First-principles data

| Compound | Space group | Case | Functional | Remark | Result |
|---|---|---|---|---|---|
| orthorhombic FeCo₂PtB₂ | Fmm2 | - | HSE06 | - | computed band gap 0.00 eV |
| wakefieldite (YVO₄) | - | - | vdW-DF-cx | doubtful: it includes the strain energy of another functional's geometry | E_f -3.25 eV atom⁻¹ |
| orthorhombic Sr₂Pt₂Sn | Immm | - | r2SCAN | - | lattice constant a 4.516 Å; unit-cell parameter b 5.855 Å; lattice constant c 9.494 Å; ρ 9.049 g/cm3; mean NN distance 2.941 Å |
| trigonal Ba₂ZnF₆ | P-3m1 | +1.5% uniaxial strain along [0001] | PBEsol | - | E(ε) − E(0) 0.792 meV atom⁻¹; σ (uniaxial, tension positive) 1.179 GPa |